Computed values

Task: estimate the DFT (LDA) result for niobium phosphide(110) surface [I4$_1$md, no. 109] (7.0 Å film).
Answer: γ$_{surf}$ 2.65 J m⁻²

Q: What does DFT-PBE give for BiPb(110) surface [P4/mmm, no. 123] (10.0 Å film)?
A: The γ$_{surf}$ is 0.33 J m⁻².

Task: estimate the DFT-PBEsol result for FeCrTe$_2$(10$\bar{1}$0) surface [P$\bar{3}$m1, no. 164] (6.9 Å film).
Answer: γ$_{surf}$ 0.79 J m⁻²

Task: estimate the DFT-PBEsol result for tungsten dinitride(11$\bar{2}$0) surface [P6$_3$/mmc, no. 194] (4.4 Å film).
Answer: γ$_{surf}$ 3.62 J m⁻²

Q: What does DFT-PBE give for Hf$_2$CN(010) surface [Pmmn, no. 59] (4.6 Å film)?
A: The γ$_{surf}$ is 1.76 J m⁻².

Task: estimate the MACE-MPA-0 (machine-learned potential) result for the (010) surface of BaScGeSi [Amm2] (6.4 Å film).
Answer: γ$_{surf}$ 0.92 J m⁻²

Q: What does DFT-PBE give for the (100) surface of tetragonal ZrOS [P4/nmm] (3.6 Å film)?
A: The γ$_{surf}$ is 0.29 J m⁻².

Task: estimate the DFT (r2SCAN) result for Ni$_4$MoTi(110) surface [C2/m, no. 12] (5.0 Å film) (remark: doubtful: it includes the strain energy of another functional's geometry).
Answer: γ$_{surf}$ 2.85 J m⁻²

Task: estimate the rigid-ion Morse (force field) result for Zn$_5$MgO$_6$(10$\bar{1}$0) surface [P31m, no. 157] (4.9 Å film).
Answer: γ$_{surf}$ 1.28 J m⁻²

Q: What does TPSS give for FeSr$_2$H$_6$(111) surface [Fm$\bar{3}$m, no. 225] (8.6 Å film) (remark: doubtful: it includes the strain energy of another functional's geometry)?
A: The γ$_{surf}$ is 0.49 J m⁻².

Q: What does DFT-PBE give for W$_3$Nb$_2$(010) surface [Fmmm, no. 69] (9.1 Å film)?
A: The γ$_{surf}$ is 2.79 J m⁻².

Task: estimate the DFT-PBEsol result for NbTaC(11$\bar{2}$0) surface [P3m1, no. 156] (9.3 Å film).
Answer: γ$_{surf}$ 3.55 J m⁻²

Task: estimate the DFT (LDA) result for Ti$_2$Nb$_3$HfC$_6$(100) surface [C2/m, no. 12] (6.6 Å film) (remark: doubtful: it includes the strain energy of another functional's geometry).
Answer: γ$_{surf}$ 1.98 J m⁻²

Task: estimate the Buckingham (force field) result for the (100) surface of titanium dioxide(B) (11.6 Å film).
Answer: γ$_{surf}$ 1.20 J m⁻²
Experiment gives TiO2 (rutile, P42/mnm) a mean surface energy of 2.2 J/m² (calorimetry).

Q: What does PET-OMat-S (machine-learned potential) give for SnCdTe$_3$(11$\bar{2}$0) surface [R3m, no. 160] (8.8 Å film)?
A: The γ$_{surf}$ is -0.01 J m⁻².

Task: estimate the DFT-PBEsol result for rocksalt tin selenide(110) surface (14.9 Å film).
Answer: γ$_{surf}$ 0.44 J m⁻²